DFT results

Nb2Ni2In (P42/mnm) by DFT (r2SCAN) -> absorptive part of the interband relative permittivity at 0.5 eV 78, absorptive part of the interband relative permittivity at 0.75 eV 54, absorptive part of the interband relative permittivity at 1 eV 52, absorptive part of the interband relative permittivity at 1.25 eV 41, absorptive part of the interband relative permittivity at 1.5 eV 32, absorptive part of the interband relative permittivity at 2 eV 29
Ni3Pa2O8 (C2/m) by r²SCAN+U shifted to the HSE06 gap -> refractive index (589 nm, 17° from c) 2.13, n(589 nm) at 14° from the b axis 2.27, index of refraction at 589 nm along a principal axis tilted 21° from a 2.27